DFT-PBEsol predicts that Ge3Si (space group P21/m) (+1% biaxial strain in the (001) plane) has a cell volume per atom of 22 Å³ per atom. PBE0 gives orthorhombic rubidium ferrate (Rb2FeO4) (space group Cmcm, orthorhombic) a theoretical E_g of 4.0 eV.